β-Nb2C: calculated and measured properties

Lattice constant c. Calculations give 4.948 Å with DFT (r2SCAN) and 4.919 Å with DFT-PBEsol. Measurements give 4.972 Å (hexagonal).

Lattice constant a. Calculations give 5.431 Å with DFT (r2SCAN) and 5.378 Å with DFT-PBEsol. In the lab it is 5.417 Å (hexagonal).